Computed values

r2SCAN meta-GGA run on Cd1 Cs2 O4 Ti1 (space group #82) (remark: doubtful) finished: hole mass (harmonic mean over directions) = 2.810 m_e
r2SCAN+D3(BJ) run on C34H24Te2 (space group C2/c) finished: hole mass (harmonic mean over directions) = 1.114 m_e
DFT (PBEsol) run on α-cristobalite GeO2 (space group #92), (100) biaxial strain, ε∥ = +2.4%, ε⊥ = 0 finished: hole mass (harmonic mean over directions) = 2.937 m_e, energy relative to the unstrained cell = 1.682 meV/atom, mean in-plane stress, positive in tension = 1.113 GPa
mBEEF run on Pb2MgSbAs (space group Cmc21) (remark: doubtful) finished: hole mass (harmonic mean over directions) = 0.133 m_e
TASK run on Re1 Ta1 Te4 (space group #51) finished: hole mass (harmonic mean over directions) = 0.879 m_e, median energy of the optical transitions = 3.529 eV
r2SCAN meta-GGA run on YbAsO4 (space group I41/amd), +3% uniaxial strain along [001], other dimensions held (remark: doubtful) finished: hole mass (harmonic mean over directions) = 2.636 m_e
r2SCAN+rVV10 run on C3H9ClSi (space group #11) (remark: doubtful) finished: hole mass (harmonic mean over directions) = 1.975 m_e
DFT (PBEsol) run on Ge1 S5 Sr4 (space group #87) (remark: doubtful) finished: hole mass (harmonic mean over directions) = 0.545 m_e
r2SCAN meta-GGA run on Ca1 O6 Ta2 (space group #12) (remark: doubtful) finished: hole mass (harmonic mean over directions) = 1.424 m_e
r2SCAN+D3(BJ) run on orthorhombic Ba2In2O5, +2% uniaxial strain parallel to [010] (remark: doubtful) finished: hole mass (harmonic mean over directions) = 0.761 m_e
DFT (PBEsol) run on As1 Ca1 O6 Sb1 (space group #162), at the lattice parameters of SrSbAsO6 (remark: doubtful: two programs disagree under PBEsol) finished: hole mass (harmonic mean over directions) = 5.131 m_e
DFT (PBEsol) run on Al5 Sb3 Se3 (space group #25), +0.8% uniaxial strain parallel to [010] finished: hole mass (harmonic mean over directions) = 0.261 m_e, energy relative to the unstrained cell = 0.357 meV/atom, uniaxial stress, positive in tension = 0.534 GPa
DFT-LDA run on PbSrInSbO6 (space group F-43m) (remark: doubtful) finished: hole mass (harmonic mean over directions) = 1.234 m_e
DFT (PBEsol) run on PbHfN2 (space group P4/nmm) finished: hole mass (harmonic mean over directions) = 0.227 m_e
HSE06+D3 run on C8H8O2S2 (space group #2) (remark: doubtful) finished: hole mass (harmonic mean over directions) = 3.198 m_e
r2SCAN+D3(BJ) run on C10H7N3 (space group #2) (remark: doubtful) finished: hole mass (harmonic mean over directions) = 9.137 m_e
DFT-LDA run on CH7P7S4 (space group #7) finished: hole mass (harmonic mean over directions) = 3.202 m_e
r2SCAN meta-GGA run on K2 P2 Rb2 Zn1 (space group #166) (remark: doubtful) finished: hole mass (harmonic mean over directions) = 2.295 m_e
TASK run on Br2 H1 Tl1 (space group #140), shear strain of +3% between the [110] and [001] directions finished: hole mass (harmonic mean over directions) = 0.737 m_e
r2SCAN meta-GGA run on NiMn2TiO6 (space group R3) (remark: doubtful) finished: hole mass (harmonic mean over directions) = 1.330 m_e
mTASK run on lithium niobite (LiNbO2), uniaxial strain ∥ [1-100]: +3%, transverse dimensions constant finished: hole mass (harmonic mean over directions) = 0.622 m_e
TM run on Ca2 Ge3 O8 (space group #12) (remark: doubtful) finished: hole mass (harmonic mean over directions) = 2.458 m_e
DFT-LDA run on C6 Si5 Sn1 (space group #146), uniaxial strain ∥ [0001]: -3%, transverse dimensions constant finished: hole mass (harmonic mean over directions) = 0.699 m_e
DFT (PBEsol) run on As1 Ga4 In3 P6 (space group #160), +1% (0001) biaxial strain finished: hole mass (harmonic mean over directions) = 0.152 m_e, energy relative to the unstrained cell = 2.045 meV/atom, mean in-plane stress, positive in tension = 1.506 GPa
r2SCAN+D3(BJ) run on ordered InTe0.25Se0.25S0.5 (space group #1) finished: hole mass (harmonic mean over directions) = 0.317 m_e, energy relative to the Cm order with 50% unlike pairs = -2.198 meV/atom
optB88-vdW run on Pt3 S8 Sn1 (space group #12) finished: hole mass (harmonic mean over directions) = 0.637 m_e
DFT (PBEsol) run on K2CaCl4 (space group I4/mmm) finished: hole mass (harmonic mean over directions) = 2.259 m_e
DFT (PBEsol) run on Ag2InGaO4 (space group P-3m1) (remark: doubtful) finished: hole mass (harmonic mean over directions) = 1.253 m_e
mBEEF run on monoclinic benzene (C6H6) (space group P21/c), at 1.5 GPa (remark: doubtful) finished: hole mass (harmonic mean over directions) = 2.461 m_e
MVS run on Cl1 O1 Sc1 (space group #59) finished: hole mass (harmonic mean over directions) = 0.936 m_e
SOGGA run on As2 S2 Se1 (space group #166), (0001) biaxial strain, ε∥ = +1.5%, ε⊥ = 0 finished: hole mass (harmonic mean over directions) = 0.669 m_e
rev-vdW-DF2 run on C2 N2 (space group #61), at p = 0.5 GPa finished: hole mass (harmonic mean over directions) = 2.994 m_e